DFT results

Ag2AsSe3 (space group P21/c) was studied in r2SCAN+rVV10, where its atomic volume equals 24 Å³ per atom. the La₂BiTe₅(001) surface (space group Amm2, orthorhombic) was studied in r2SCAN+rVV10, where its surface energy equals 0.2 J m⁻². Hf₃As₂ (space group Pnma, orthorhombic) was studied in r²SCAN, where its middle principal plasma frequency normalised by the highest equals 0.81, its α_sol (flat surface) equals 48 %, its daylight transmittance at a film thickness of 200 nm equals 0.00 %, its −Re(ε)/Im(ε) at a wavelength of 555 nm equals 0.00, its optical reflectivity at a wavelength of 555 nm equals 48 % and its polarization contrast in reflectance at 555 nm equals 9 points. Within r²SCAN, MgZn₉Al₂ (space group I4₁/amd, tetragonal) is found to have a density of 5.82 g cm⁻³, a decomposition energy (negative if stable) of 85 meV/atom, a cohesive energy of the solid of 1.80 eV/atom and a total DOS at the Fermi energy of 0.28 per eV per atom. the Mn₃Pt(101̄3) surface (space group P6₃/mmc, hexagonal) was studied in r²SCAN, where its surface energy equals 1.7 J m⁻². Within r²SCAN, Hg₂Mo₂O₇ (space group P1̄, triclinic) is found to have a modulus of elasticity in shear of 27 GPa and a Young's modulus of elasticity of 67 GPa. Within r²SCAN, YTa3O9 (space group P21/m) is found to have a net spin moment of 0.0 μB/atom. the ullmannite-type NiSbSe(201) surface (spin-paired calculation) was studied in r²SCAN, where its surface energy equals 0.6 J m⁻². Within the RPA on the rivals' mixture (on r2SCAN's orbitals), RbMgSbO₄·6H₂O (space group Pmn2₁, orthorhombic) is found to have a RPA energy with respect to decomposition products of 44 meV/atom. Within r²SCAN, MgZnSnO₄ (space group Imma, orthorhombic) is found to have an ion-clamped dielectric constant (r²SCAN) of 3.66. The (001) surface of MnFe6Sn (space group Cmmm) was studied in r²SCAN, where its surface energy equals 1.6 J m⁻². Within Boltzmann transport at a constant relaxation time (r2SCAN's bands fitted to HSE06's, with spin-orbit coupling), Ga2GeSe (space group I-42d) (temperature: 600, bands: hse06, doping: 20) is found to have a constant-relaxation-time thermoelectric power for 10²⁰ holes/cm³ at 600 K of 250 uV/K, a hole m*_cond at p = 10²⁰ cm⁻³ and 600 K of 0.62 m_e, a Nv*K* for holes (p = 10²⁰ cm⁻³, T = 600 K) of 4.1, a peak thermoelectric power factor (PF) for holes at 600 K with a constant relaxation time of 10 fs of 44.6 μW/(cm K²), a maximum p-type power factor along the best axis at 600 K (τ = 10 fs) of 45.0 μW/(cm K²) and a p-type power factor anisotropy at 600 K (best-axis peak over worst-axis value at the same doping) of 1.0. Within HSE06+D3, KSiH₃ (space group Pnma, orthorhombic) is found to have a calculated VBM–CBM gap of 3.0 eV. the FeB-type HfB(210) surface was studied in PBEsol, where its vacuum work function equals 4.0 eV. Within r²SCAN, Nb₃B₄ (space group Immm, orthorhombic) is found to have a modulus of elasticity in shear of 215 GPa and a Young's modulus of elasticity of 514 GPa. Within r²SCAN, β-NaFeO2-type MgSiN₂ is found to have a calculated VBM–CBM gap of 4.8 eV. In the lab, it shows a band gap of 5.6 eV (X-ray emission and absorption).